Calculated properties

The reaction Si-H* + Hf(OMe)4 → Si-Hf(OMe)3* + MeOH (ligand exchange on a hydrogen-ended surface) on H-terminated Si(100)-(2×1) with one H per dimer atom (A = 1.18 nm² per surface cell) was studied in r²SCAN+rVV10, where its formed Hf-Si bond length in the final state (FS) equals 2.71 Å.